Computed values

* bridgmanite (magnesium metasilicate), C<sub>O</sub> center (4-fold site), 1 of 24 replaced: DFT-LDA total spin moment m<sub>s</sub> of the cell 1.999 Bohr magnetons, maximum atom-resolved spin moment 0.767 Bohr magnetons
* Co2Pt2Ni5 (C2/m), (001) surface, 10.8 Å film: hybrid DFT (HSE06) calculated band gap 0.00 eV
* Ca<sub>2</sub>MgAl<sub>3</sub> (R-3m), Sn<sub>Al</sub> center, 1 of 24 replaced: r2SCAN+D3(BJ)-ATM DOS within ~0.4 eV of E<sub>F</sub> 0.489 states/eV per atom
* two-layer pseudowollastonite (calcium metasilicate) (C2/c), Zr<sub>Ca</sub> center (site 2 of 2), 1 of 6 replaced: DFT (r2SCAN) (remark: doubtful: two programs disagree under PBEsol) maximum atom-resolved spin moment 1.042 Bohr magnetons
* BaCo<sub>2</sub>Si<sub>2</sub>, film with its surfaces parallel to the (101) planes, slab thickness of about 11 Å, surface indexed in the ordered cell: hybrid DFT (HSE06) work function 4.04 eV
* Nb<sub>5</sub>Mo (P4/mmm): OFR2 DOS within ~0.4 eV of E<sub>F</sub> 1.222 states/eV per atom
* VW<sub>2</sub>GeSi<sub>5</sub> (Fmm2): DFT (PBEsol) a 4.520 Å, lattice constant b 13.57 Å, lattice constant c 7.849 Å, crystal density 8.717 g/cc, average nearest-neighbor distance 2.581 Å, min. internuclear distance 2.569 Å
* Pd<sub>6</sub>SnSb<sub>2</sub> (P-62m): DFT (PBEsol) calculated band gap 0.00 eV
* MoFe<sub>3</sub>Co (P1): EAM (force field) (remark: doubtful: the cell and its end members may not have kept one structure) MoFe<sub>4</sub>–MoCo<sub>4</sub> mixing energy (I4/m endmembers as reference) -18.46 meV per atom
* HfNbInC (P-3m1), (11-20) surface plane, d<sub>slab</sub> = 8.1 Å: HSE12s calculated band gap 0.00 eV
* CaPd<sub>3</sub>S<sub>4</sub> (Pm-3n), neutral V<sub>Pd</sub> center, calculated in a cell of 32 atoms: DFT (PBEsol) calculated E<sub>gap</sub> (HOMO-LUMO) 0.000 eV
* Ag<sub>2</sub>SnBiTe<sub>4</sub> (P2/m), W<sub>Bi</sub> center, 1 of 4 replaced: hybrid DFT (HSE06) (remark: doubtful: a missing or small moment may come from starting with too little spin, or none) ΔE<sub>sub</sub> 2.11 eV
* LaScSn<sub>6</sub> (P4/mmm), neutral V<sub>La</sub> center, calculated in a cell of 32 atoms: r2SCAN+D3(BJ)+SOC DOS within ~0.4 eV of E<sub>F</sub> 0.488 states/eV per atom
* LaY<sub>3</sub>Sc<sub>4</sub>Pt<sub>8</sub> (I4/mmm): PET-MAD-S 1.6 (machine-learned potential) E<sub>f</sub> -1.27 eV atom⁻¹
* Fe3Co2Pt4Ni (Pmm2), (110) surface, 4.3 Å film: hybrid DFT (HSE06) calculated band gap 0.00 eV
* Co<sub>2</sub>Al<sub>5</sub> (P6<sub>3</sub>/mmc), Fe<sub>Co</sub> center (6-fold site), 1 of 8 replaced: DFT (r2SCAN) a 7.611 Å, lattice constant c 7.547 Å, mean dopant-site bond length (CN = 6) 2.329 Å, change in cell volume per atom 0.304 %
* Hf<sub>2</sub>Ni<sub>2</sub>GaBi (I-42d): AK13 (remark: doubtful) calculated band gap 0.52 eV
* Na2MnSnO4 (P2/m), Fe substituting for Mn, 1 in 4: DFT (r2SCAN) ΔE<sub>sub</sub> 1.26 eV
* NaPSe<sub>3</sub> (P-1), (1 0 0) surface plane, d<sub>slab</sub> = 5.9 Å: PBEsol+D3(BJ) electron affinity χ 3.95 eV
* MgCu<sub>2</sub>GeTe<sub>4</sub> (I-42m), Hg<sub>Cu</sub> center, 1 of 10 replaced: DFT (r2SCAN) (remark: doubtful) ΔE<sub>sub</sub> 0.47 eV
* NaAuSe2 (P21/c), neutral O interstitial, 32-atom cell: hybrid DFT (HSE06) calculated widest gap in the density of states around E<sub>F</sub> 1.550 eV, calculated E<sub>gap</sub> (HOMO-LUMO) 1.550 eV
* NbVB (I4/mmm), (1 0 0) surface plane, d<sub>slab</sub> = 9.9 Å: DFT-LDA (remark: doubtful: it includes the strain energy of another functional's geometry) specific surface energy 3.68 J/m²
* HfTi2C2N (I4mm): DFT (PBEsol) (remark: without LO-TO splitting) ω<sub>max</sub>(Γ) 688 cm⁻¹
* hexagonal germanium dioxide: hybrid DFT (HSE06) calculated band gap 5.54 eV [lab value: band gap = 6.6 eV (hexagonal, quartz type)]